Calculated properties

formula, symmetry, system, functional, remark, result
AgTlSe₂, "C2/m, #12", -, DFT-HSE06, -, mean density of states in a window of roughly ±0.4 eV centred on E_F 0.409 states/eV per atom
Fe2RuIn3, P4/mmm, -, HSEsol, doubtful: the cell isn't fully relaxed, V/N 16.6 Å³/atom
1T-hafnium diselenide, -, +0.8% [11̄00] uniaxial strain, vdW-DF3-opt1, -, min. optical phonon freq. at Γ (imag. as negative) 94.12 cm^-1
Ir4Ni, Immm, -, MACE-MPA-0 (machine-learned potential), -, shear modulus (VRH average) 170.9 GPa; E_Hill 444.6 GPa; Poisson's ratio from the Hill-averaged bulk and shear moduli 0.301; longitudinal wave speed c_L in a polycrystal 5.493 km s⁻¹; S-wave velocity of the polycrystalline material 2.933 km s⁻¹; θ_D^el 406.4 K
Ba4CdTe5, I4/mmm, -, vdW-DF2, -, formation energy per atom -1.54 eV per atom
KY₂NbO₆, "C2/m, #12", -, DFT-PBEsol, -, V/N 13.7 Å³/atom
Hf₆PtAl₂, "P6̄2m, #189", -, DFT-r2SCAN, -, min. optical phonon freq. at Γ (imag. as negative) 85.84 cm^-1
ordered Mg₀.₇₅Cd₀.₂₅O, "Cmmm, #65", -, PBEsol on HSE06 bands + SOC, -, spherically averaged electron mobility μ_n (300 K) 225.0 cm²/(V s)
NaLi₂BrI₂, "I4/mmm, #139", pressure: 1 GPa, MS1, -, V/N 26.2 Å³/atom
CdZn₃SiO₆, "R3m, #160", -, PBEsol0+SOC, -, computed band-gap energy 2.58 eV
NaGaSSe, "I2₁2₁2₁, #24", -, DFT-PBEsol, without LO-TO splitting, top zone-centre optical mode 356 cm^-1
NbWRuCu, "Pmm2, #25", -, PET-OMat-S (machine-learned potential), -, min. optical phonon freq. at Γ (imag. as negative) 43.45 cm^-1
RbSr2O6At, R-3, -, r2SCAN+D3(BJ)-ATM, -, m_h* (harmonic average over directions) 2.858 m_e
ScNiAs, F-43m, -0.5% biaxial strain in the (001) plane, AM05, -, strain energy 0.625 meV atom⁻¹; ⟨σ_∥⟩ (tension positive) -1.277 GPa
Na₄ZnAs₂, "R3̄m, #166", -, DFT (LDA), -, computed E_g (direct) 0.567 eV
KCd2InTeSe3, Cm, -, MACE-MPA-0 (machine-learned potential), -, θ_D^el 129.2 K
Cd₂Y₆Ga₃Si, "I4mm, #107", -, DFT-PBEsol, -, C33 86.31 GPa; C44 48.64 GPa; Poisson's ratio from the Hill-averaged bulk and shear moduli 0.321; longitudinal wave speed c_L in a polycrystal 4.210 km s⁻¹; S-wave velocity of the polycrystalline material 2.163 km s⁻¹; θ_D^el 254.6 K
ZrMoZn₄, "F4̄3m, #216", ε_biax = +0.5% in the (111) plane, DFT-r2SCAN, -, cell parameter a 7.119 Å; D_calc 8.259 g/cc; mean NN distance 2.645 Å; shortest Zn–neighbor distance in the first coordination shell 2.495 Å; maximum first-shell Zn–neighbour separation r_max 2.541 Å; ε_⊥ (normal to the (111) plane) -0.328 %
Ag3Si, Pmm2, -, PET-MAD-S 1.6 (machine-learned potential), -, min. optical phonon freq. at Γ (imag. as negative) 45.24 cm^-1
CaIn2S4, Cccm, -, DFT (LDA), -, m_h* (harmonic average over directions) 0.714 m_e
Cs₃TeO₄F, "P4̄3m, #215", ε_biax = -1.5% in the (111) plane, HSEsol+SOC, -, computed band-gap energy 4.96 eV
KBaV₂O₆, "Fm3̄m, #225", -, PBEsol+SOC, -, mean density of states in a window of roughly ±0.2 eV centred on E_F 0.220 states/eV per atom
BaWO3, Pm-3m, -, DFT-PBEsol, -, min. optical phonon freq. at Γ (imag. as negative) 122.8 cm^-1
GaAlBN₃, "Imm2, #44", -, MACE-MPA-0 (machine-learned potential), -, shear modulus (VRH average) 118.4 GPa; E_Hill 299.2 GPa; Poisson's ratio from the Hill-averaged bulk and shear moduli 0.264; empirically estimated Vickers hardness 17.88 GPa; longitudinal wave speed c_L in a polycrystal 9.072 km s⁻¹; S-wave velocity of the polycrystalline material 5.139 km s⁻¹